First-principles data

The (111) surface of (BF3)(SeOF2)(CF4)2 in P1 was studied in r²SCAN+D4, where its specific surface energy equals 0.07 J/m^2.
Mg₃GeTe₄ in R-3m, No. 166 was studied in HSE06, where its computed VBM–CBM gap equals 1.13 eV.
Within r2SCAN, VCr₃SiB₄ in Imm2, No. 44 is found to have a mass density of 5.92 g/cm^3, an E_coh of 5.43 eV per atom and an electronic density of states at the Fermi level N(EF) of 0.339 per eV per atom.
Within r²SCAN+U, the (011) face of MnTiGeO₅ in P-1, No. 2 is found to have a specific surface energy of 1.02 J/m^2.